DFT results

Formula & System & Theory & Remark & Result \\
\hline
(101)-oriented alpha-cristobalite SiO₂ with 4.9 Q3 Si-OH surface sites per nm² & band of the bend of OH bonded to Si (mixed with the Si-O stretch of OH bonded to Si; motion of the slab's own bonds; one mode per cell) at the reacting site before the step O-H* + Hf(NEtMe)4 → O-Hf(NEtMe)3* + HNEtMe, supercell cross-section 1.6 nm² & DFT-PBEsol & not checked against measurements; rough, from few k-points & infrared intensity (per cell, summed over both in-plane directions) 110 km/mol \\
β-Si₃N₄(0001) with 6.0 OH/nm² and 6.0 NH/nm² & band of the antisymmetric C-H stretch of CH3 bonded to Si (6 modes per cell) at the reacting site after the step O-H* + SiMe3(NMe2) → O-SiMe3* + HNMe2, supercell cross-section 1.5 nm² & DFT-PBEsol & not checked against measurements; the product may have lower forms & infrared intensity (per cell, field normal to the surface) 5.8 km/mol \\
H-passivated Si(100)-2×1 surface made up of H–Si–Si–H dimers & band of the bend of SiH bonded to three Si (4 modes per cell) at the reacting site after the step Si-H* + Hf(NEt2)4 → Si-Hf(NEt2)3* + HNEt2, supercell cross-section 1.2 nm² & DFT-PBEsol & not checked against measurements; the product may have lower forms & infrared intensity (per cell, field normal to the surface) 0.4 km/mol \\
bare Rh(111) & band of the up-and-down vibration of H bonded to three Rh (4 modes per cell) at the reacting site after the step SiH3* → SiH2* + H* (earlier: SiH4 dissociates at its bond to H), 1.0 nm² cell & DFT-PBEsol & not checked against measurements; two H had left the Si atom beforehand, which the equation doesn't show; the product may have lower forms & infrared intensity (per cell, field normal to the surface) 0.1 km/mol \\
bare (0001)-oriented Ru & band of the bend of CH bonded to two C and Ru (the 5th highest in wavenumber of 7 such; one mode per cell) at the reacting site after the step C5H5* → C5H4* + H* (earlier: Cp is adsorbed alone), supercell cross-section 1.0 nm² & DFT-PBEsol & not checked against measurements; the product may have lower forms & infrared intensity (per cell, field normal to the surface) 0.0 km/mol \\
amorphous InGaZnO₄ slab bearing 6.9 OH per square nanometer of surface & band of the Al-O stretch of O bonded to Al, In and Zn (mixed with the Zn-O stretch of O bonded to Al, In and Zn; the higher in wavenumber of 2 such; one mode per cell) at the reacting site after the step O-H* + O-AlCl2* → (O)2AlCl* + HCl (earlier: AlCl3 monomer binds at O-H and loses Cl as HCl), supercell cross-section 1.2 nm² & DFT-PBEsol & not checked against measurements; one small patch, and a learned potential made the glass; other bonds also changed, which the equation doesn't show; the product may have lower forms & infrared intensity (per cell, field normal to the surface) 45 km/mol \\
clean GaN(101̄0) & band of the antisymmetric Ga-N stretch of NH bonded to three Ga (2 modes per cell) at the reacting site after the step H2O(g) → OH* + H* (at two bonded surface atoms (bare Ga and bare N)), supercell cross-section 1.3 nm² & r²SCAN+rVV10 & not checked against measurements; the product may have lower forms; less sure, as it couples to atoms that were held & infrared intensity (per cell, field normal to the surface) 0.6 km/mol \\
hydroxylated monoclinic HfO2(-111), with 2.3 terminal OH and 2.3 bridging OH per nm² & band of the bend of OH bonded to two Hf (the 3rd highest in wavenumber of 5 such; 2 modes per cell) at the reacting site after the step O-H* + TiCl4 → O-TiCl3* + HCl, 1.3 nm² cell & DFT-PBEsol & not checked against measurements; the product may have lower forms; rough, from few k-points & infrared intensity (per cell, summed over both in-plane directions) 280 km/mol \\
clean AlN(101̄0) & band of the C-H stretch of CH3 bonded to N (the 2nd highest in wavenumber of 6 such; 2 modes per cell) at the reacting site after the step Hf(NMe2)4 → Hf(NMe2)3* + NMe2*, supercell cross-section 0.9 nm² & r²SCAN+rVV10 & not checked against measurements; the product may have lower forms & infrared intensity (per cell, field normal to the surface) 0.2 km/mol \\
bare (111)-oriented Ir & band of the scissor of CH2 bonded to C and Ir (mixed with the bend of CH bonded to two C and Ru; one mode per cell) at the reacting site after the step Ru(EtCp)2 → C14H17Ru* + H* (Ru(EtCp)2 dissociates at a C-H bond of an ethyl's CH3), supercell cross-section 1.0 nm² & DFT-PBEsol & not checked against measurements; the product may have lower forms & infrared intensity (per cell, field normal to the surface) 0.5 km/mol \\
hydroxylated α-Al₂O₃(0001) (15.3 bridging OH/nm²) & band of the Al-O stretch of OH bonded to two Al (one mode per cell) at the reacting site before the step O-HfCl3* + H2O → O-HfCl2(OH)* + HCl (earlier: HfCl4 binds at O-H and loses Cl as HCl), supercell cross-section 1.4 nm² & rev-vdW-DF2 & not checked against measurements; less sure, as it couples to atoms that were held & infrared intensity (per cell, field normal to the surface) 4.9 km/mol \\